Calculated properties

InSnCl3 (R-3)
functional: r²SCAN+rVV10
average Bader charge of In: 0.79 e
average Bader charge of Sn: 1.30 e
average Bader charge of Cl: -0.70 e

(H3O)FeMo2O8·2H2O (P1)
functional: r²SCAN+U+rVV10
average Bader charge of Fe: 2.03 e
average Bader charge of Mo: 2.76 e
average Bader charge of O: -1.11 e
average Bader charge of H: 0.66 e

ZrVCo2 (Pnma)
functional: r²SCAN
average Bader charge of Zr: 1.45 e
average Bader charge of V: 0.74 e
average Bader charge of Co: -1.10 e

Ni2AuZn8 (C2/m)
functional: r²SCAN
average Bader charge of Ni: -0.31 e
average Bader charge of Au: -0.91 e
average Bader charge of Zn: 0.19 e

CsGa2Bi2 (I4/mmm)
functional: r²SCAN+rVV10
average Bader charge of Cs: 0.73 e
average Bader charge of Ga: 0.17 e
average Bader charge of Bi: -0.54 e

Ba7SnBi2O2 (I4/mmm)
functional: r²SCAN+rVV10
average Bader charge of Ba: 1.27 e
average Bader charge of Sn: -2.16 e
average Bader charge of Bi: -1.86 e
average Bader charge of O: -1.49 e

Ba2NiZnN (P4/mmm)
functional: r²SCAN
average Bader charge of Ba: 1.13 e
average Bader charge of Ni: 0.05 e
average Bader charge of Zn: -0.89 e
average Bader charge of N: -1.41 e

Pd4Bi (Imma)
functional: r²SCAN
average Bader charge of Pd: -0.17 e
average Bader charge of Bi: 0.69 e

Cs2Hg2F7 (P-1)
functional: r²SCAN
average Bader charge of Cs: 0.94 e
average Bader charge of Hg: 1.43 e
average Bader charge of F: -0.68 e

LaMgIn3 (I-4m2)
functional: r²SCAN
average Bader charge of La: 1.38 e
average Bader charge of Mg: 1.45 e
average Bader charge of In: -0.95 e

Rb2PuTa3O12 (R-3m)
functional: r²SCAN+U
average Bader charge of Rb: 0.92 e
average Bader charge of Pu: 2.83 e
average Bader charge of Ta: 3.06 e
average Bader charge of O: -1.16 e

MgPdAl (Pbcm)
functional: r²SCAN
average Bader charge of Mg: 1.57 e
average Bader charge of Pd: -2.83 e
average Bader charge of Al: 1.26 e

ZnTa2N4 (Fd-3m)
functional: r²SCAN
average Bader charge of Zn: 1.23 e
average Bader charge of Ta: 2.64 e
average Bader charge of N: -1.63 e

Na4MgU3N8 (R-3m)
functional: r²SCAN
average Bader charge of Na: 0.84 e
average Bader charge of Mg: 1.73 e
average Bader charge of U: 2.47 e
average Bader charge of N: -1.57 e

La2AgSn (P21/m)
functional: r²SCAN
average Bader charge of La: 1.31 e
average Bader charge of Ag: -1.11 e
average Bader charge of Sn: -1.51 e

Ca9B2C4Cl8 (Cmcm)
functional: r²SCAN
average Bader charge of Ca: 1.51 e
average Bader charge of B: 1.61 e
average Bader charge of C: -2.50 e
average Bader charge of Cl: -0.85 e

Ba2CdAl7 (P-4m2)
functional: r²SCAN
average Bader charge of Ba: 1.15 e
average Bader charge of Cd: -0.72 e
average Bader charge of Al: -0.23 e

Ba4LaNb3O12 (Fmm2)
functional: r²SCAN
average Bader charge of Ba: 1.58 e
average Bader charge of La: 2.03 e
average Bader charge of Nb: 2.60 e
average Bader charge of O: -1.35 e

Ba2Au3InAl4 (P-4m2)
functional: r²SCAN
average Bader charge of Ba: 1.24 e
average Bader charge of Au: -2.20 e
average Bader charge of In: -0.57 e
average Bader charge of Al: 1.17 e

Lu2Co2Al (Immm)
functional: r²SCAN
average Bader charge of Lu: 1.42 e
average Bader charge of Co: -1.69 e
average Bader charge of Al: 0.55 e

Y2Ir3Si (R-3m)
functional: r²SCAN
average Bader charge of Y: 1.68 e
average Bader charge of Ir: -1.30 e
average Bader charge of Si: 0.55 e

Y4PTeSe2 (P2/m)
functional: r²SCAN+rVV10
average Bader charge of Y: 1.71 e
average Bader charge of P: -2.16 e
average Bader charge of Te: -1.48 e
average Bader charge of Se: -1.61 e

Pd7AuTe2 (I4/mmm)
functional: r²SCAN
average Bader charge of Pd: -0.07 e
average Bader charge of Au: -0.19 e
average Bader charge of Te: 0.33 e

Ag3SbTe4 (Pmn21)
functional: r²SCAN+rVV10
average Bader charge of Ag: 0.14 e
average Bader charge of Sb: 0.55 e
average Bader charge of Te: -0.24 e

Y3Ni4Sn2 (C2/m)
functional: r²SCAN
average Bader charge of Y: 1.62 e
average Bader charge of Ni: -0.90 e
average Bader charge of Sn: -0.63 e

CuPdP2O7 (C2/c)
functional: r²SCAN+U
average Bader charge of Cu: 1.35 e
average Bader charge of Pd: 1.04 e
average Bader charge of P: 3.87 e
average Bader charge of O: -1.45 e

Sr2Ga2Ge (C2/m)
functional: r²SCAN
average Bader charge of Sr: 1.33 e
average Bader charge of Ga: -0.76 e
average Bader charge of Ge: -1.15 e

Y3Bi2Se (P-3m1)
functional: r²SCAN+rVV10
average Bader charge of Y: 1.70 e
average Bader charge of Bi: -1.73 e
average Bader charge of Se: -1.63 e

Cs2PaW3O12 (R-3m)
functional: r²SCAN
average Bader charge of Cs: 0.92 e
average Bader charge of Pa: 2.98 e
average Bader charge of W: 3.11 e
average Bader charge of O: -1.18 e

ordered VW1.5Mo1.5 (Immm)
functional: r²SCAN
average Bader charge of V: 0.62 e
average Bader charge of W: -0.29 e
average Bader charge of Mo: -0.12 e

Sc6BBi2 (Fm-3m)
functional: r²SCAN
average Bader charge of Sc: 1.09 e
average Bader charge of B: -2.52 e
average Bader charge of Bi: -2.02 e

AcZrAsO2 (Cmcm)
functional: r²SCAN
average Bader charge of Ac: 2.22 e
average Bader charge of Zr: 2.14 e
average Bader charge of As: -1.55 e
average Bader charge of O: -1.40 e